Computed values

* beta-Si3N4 (space group P63/m), Si on N's site next to Si on N's site, charge -2, on the N site with 3 Si at 1.73 to 1.74 Å: r2SCAN QTAIM charge of a single Si atom 1.3 Å away from the defect centre 0.70 e, mean QTAIM charge q(Si) of 2 atoms 1.5 Å from the centre of the defect 0.91 e, mean QTAIM charge q(Si) of 2 atoms 2.5 Å from the centre of the defect 1.74 e, QTAIM charge of a single N atom 2.6 Å away from the defect centre -2.33 e, mean QTAIM charge q(Si) of 2 atoms 3.2 Å from the centre of the defect 1.72 e, mean QTAIM charge q(Si) of 2 atoms 3.4 Å from the centre of the defect 3.06 e